Calculations on the (10-10) surface of tungsten mononitride (WN) (#186) (10.0 Å thick film) with PBEsol yield a surface energy per unit area of 1.39 J/m2.

Calculations on the (001) surface of manganese molybdate (MnMoO4) (#13) (7.1 Å thick film) with r2SCAN (remark: not the ground state; doubtful: it includes the strain energy of another functional's geometry) yield a surface energy per unit area of 0.99 J/m2.

With PET-OMAD-S (machine-learned potential), we obtain for the (110) surface of aluminum antimonide (AlSb) (#216) (8.8 Å thick film) a surface energy per unit area of 0.60 J/m2.

With PET-OMat-S (machine-learned potential), we obtain for the wurtzite magnesium selenide(11-20) surface (8.4 Å thick film) a surface energy per unit area of 0.40 J/m2.

With PBE, we obtain for the corundum-type titanium(III) oxide(0001) surface (#167) (4.6 Å thick film) (remark: doubtful: it includes the strain energy of another functional's geometry) a surface energy per unit area of 1.10 J/m2.

Calculations on the TaMoN2(10-10) surface (#164) (5.0 Å thick film) with PBEsol yield a surface energy per unit area of 2.19 J/m2.

Calculations on the (001) surface of In (Im-3m) (9.5 Å film) with PET-MAD-S 1.6 (machine-learned potential) yield a surface energy per unit area of 0.46 J/m2. In experiments on In (I4/mmm), the mean surface energy is 0.674 J/m² (high temperature, near melting point).

Calculations on the PtNiGe2(010) surface (#11) (3.6 Å thick film) with PBEsol yield a surface energy per unit area of 1.21 J/m2.